Calculated properties

According to r2SCAN+rVV10, the (131) facet of orthorhombic AuTh$_4$As$_3$ (Cmcm) has a surface energy of 1.23 J/m2.
According to diffusion Monte Carlo on cohesion (with LDA's fixed nodes, against r2SCAN), orthorhombic KSiON (Ima2) has a correction by diffusion Monte Carlo to the cohesive energy of 0.06 eV per atom.
At the r2SCAN level, SrZnS2 (C2/c) shows a net magnetic moment of 0.00 μB/atom.
At the r2SCAN level, hexagonal GaPdMn (P6$_3$/mmc) shows a density of 8.57 g/cm³, an energy above competing phases of -31 meV/atom, a cohesive energy of 3.90 eV/atom and a states at Fermi level of 0.32 per eV per atom.
At the r2SCAN level, triclinic Rb$_3$K$_4$Mg$_8$Ga$_8$(NO)F$_{48}$·H$_2$O (P1) shows a shear modulus of 34 GPa and a Young's modulus of 83 GPa.
At the r2SCAN level, SrZnAl2S5 (P21) shows a density of 3.00 g/cm³, an energy above competing phases of 94 meV/atom and a cohesive energy of 4.25 eV/atom.
According to r2SCAN, trigonal Cs$_3$TeO$_3$I (P3) has a volume of 38.3 Å³/atom.
According to r2SCAN+rVV10, trigonal MoNaGeP$_3$ (P3m1) has a formation energy of -0.37 eV/atom.
According to r2SCAN, trigonal Mn$_3$Ti$_2$Sb (P-3m1) has a shear modulus of 53 GPa and a Young's modulus of 134 GPa.
According to HSE06, orthorhombic BeCN$_2$ (Pbcm) has a calculated band gap of 2.63 eV.
According to r2SCAN, monoclinic Ti$_5$Na$_2$Se$_8$ (C2/m) has a largest atomic moment of 1.47 μB, a magnetisation of 0.22 T, a size of the spin polarisation at Fermi level of 100 % and a lead of parallel spins over the best other order of 8 meV per magnetic atom.
At the r2SCAN level, the (211) surface of Ca4P2Te (I-42d) shows a surface energy of 0.73 J/m2.
According to r2SCAN, orthorhombic TiCa$_3$OS$_4$ (Cmcm) has a volume of 21.3 Å³/atom.
According to r2SCAN, La6Gd2O11 (P63mc) has an energy above competing phases of 30 meV/atom.
According to HSE06, cubic IrCd$_3$O$_6$ (Ia-3) has a volume of 13.2 Å³/atom.
According to r2SCAN+rVV10, monoclinic La$_2$GeTe$_4$ (C2/m) has a net magnetic moment of 0.00 μB/atom.
According to r2SCAN, triclinic Mo$_2$ZnO$_7$ (P-1) has a formation energy of -1.94 eV/atom.
According to r2SCAN, trigonal Gd$_2$Ca$_2$O$_5$ (P-3) has a largest atomic moment of 6.86 μB, a magnetisation of 0.00 T and a lead of parallel spins over the best other order of -3 meV per magnetic atom.
At the r2SCAN level, the (101) surface of MnFeB (C2/m) shows a work function of 3.95 eV.
According to r2SCAN+DMFT at 600 K with a fixed double counting, orthorhombic Mn$_6$NbTa$_2$Ti$_3$Ge$_5$Si (Amm2) (double counting: fixed, bands: r2scan, kelvin: 600) has a magnetic ions' share of the states at the poorer edge of the gap by DMFT, taken as 0 if there is no gap or a wide band sets it of 0.00 %.
According to r2SCAN, Sr2Zn2TiN4 (P21/c) has a calculated least direct gap of 1.63 eV.
At the r2SCAN level, hexagonal Y$_3$N (P6$_3$/mmc) (remark: the magnetic order is undecided) shows a net magnetic moment of 0.45 μB/atom.
At the r2SCAN+U level, NiGe2O5 (P-1) shows a formation energy of -1.71 eV/atom.
At the r2SCAN level, cubic Mn$_3$Ti$_3$C (Fd-3m) shows a volume of 13.5 Å³/atom.
According to r2SCAN+U+rVV10, monoclinic NbCrO$_5$ (P2$_1$/c) (remark: the magnetic order is undecided) has a largest atomic moment of 0.82 μB, a magnetisation of 0.13 T and a lead of parallel spins over the best other order of 0.0 meV per magnetic atom.
According to r2SCAN, orthorhombic RuInO$_4$ (Pbcn) has a volume of 11.7 Å³/atom.
When Ba2TiO4 (monoclinic, P21/c) is measured, the formation enthalpy is -2233.4 kJ/mol, or -3.3068 eV/atom (298 K). According to r2SCAN, Ba2TiO4 (I4/mmm) has a formation energy of -3.27 eV/atom.
At the r2SCAN level, the (100) facet of tetragonal ReTa$_2$Si (P4$_2$/n) shows a work function of 4.57 eV.
In the lab, TeO2 (P41212) shows a Young's modulus of 45 GPa. In the lab, TeO2 (tetragonal, P41212) shows a shear modulus of 18.99 GPa (298 K, Hill average from single-crystal constants, ultrasonic pulse). According to r2SCAN+D4, monoclinic TeO$_2$ (P2$_1$/c) has a shear modulus of 17 GPa and a Young's modulus of 43 GPa.
According to r2SCAN+rVV10, triclinic Ta$_2$MnMgSe$_6$ (P1) has a density of 6.64 g/cm³, an energy above competing phases of 60 meV/atom, a cohesive energy of 4.80 eV/atom and a states at Fermi level of 0.35 per eV per atom.
At the r2SCAN+U level, orthorhombic V$_2$CsF$_6$ (Imma) shows a largest atomic moment of 2.02 μB, a magnetisation of 0.40 T, a size of the spin polarisation at Fermi level of 100 % and a lead of parallel spins over the best other order of 12 meV per magnetic atom.
According to r2SCAN+rVV10, monoclinic SnPtSe$_4$ (P2/m) (spin-unpolarized) has a calculated least direct gap of 0.91 eV.